Simulation summary

1. OH-terminated amorphous SiO$_{2}$ (4.1 OH nm⁻²), tricarbonyl(1,3-cyclohexadiene)ruthenium adsorbed on a full inhibitor layer of butylphosphonic acid (bound by BuPO3H2 + OH* → PC4H10O3* + H2O; 3.4 per nm²), less one molecule per cell,, supercell area of 1.45 nm²: transition-state theory on optB88-vdW//r²SCAN+rVV10 (remark: not checked against measurements; one patch of a glass that a learned potential made; the slab has a lower form; with estimated vibrations) activation energy for molecular desorption from the Arrhenius equation at 250 °C 1.00 eV, log10 k$_{des}$ (k$_{des}$ in s⁻¹) for desorption of the intact molecule at 150 °C 6.1, log10 k$_{des}$ (k$_{des}$ in s⁻¹) for desorption of the intact molecule at 250 °C 8.4, log10 k$_{des}$ (k$_{des}$ in s⁻¹) for desorption of the intact molecule at 350 °C 10.0
2. NH$_{2}$/NH-terminated amorphous Si$_{3}$N$_{4}$ (4.3 NH$_{2}$/nm², 4.3 NH/nm²), Mo(CO)6 adsorbed on a full inhibitor layer of HCOOH (bound by HCOOH + NH2* → CHO2* + NH3; 4.3 per nm²), less one molecule per cell,, supercell area of 1.16 nm²: transition-state theory on ωB97M-V//r²SCAN+rVV10 (remark: not checked against measurements; one patch of a glass that a learned potential made; the slab has a lower form; with estimated vibrations) activation energy for molecular desorption from the Arrhenius equation at 250 °C 0.60 eV, log10 k$_{des}$ (k$_{des}$ in s⁻¹) for desorption of the intact molecule at 150 °C 9.3, log10 k$_{des}$ (k$_{des}$ in s⁻¹) for desorption of the intact molecule at 250 °C 10.6, log10 k$_{des}$ (k$_{des}$ in s⁻¹) for desorption of the intact molecule at 350 °C 11.6
3. Ru (0001), bare, (cyclopentadienyl)trimethoxohafnium adsorbed on a full inhibitor layer of butanethiol (bound by BuSH → C4H9S* + ½ H2; 5.7 per nm²), less one molecule per cell,, supercell area of 1.57 nm²: transition-state theory on optB88-vdW//r²SCAN+rVV10 (remark: not checked against measurements; with estimated vibrations) activation energy for molecular desorption from the Arrhenius equation at 250 °C 0.82 eV, log10 k$_{des}$ (k$_{des}$ in s⁻¹) for desorption of the intact molecule at 150 °C 8.5, log10 k$_{des}$ (k$_{des}$ in s⁻¹) for desorption of the intact molecule at 250 °C 10.4, log10 k$_{des}$ (k$_{des}$ in s⁻¹) for desorption of the intact molecule at 350 °C 11.7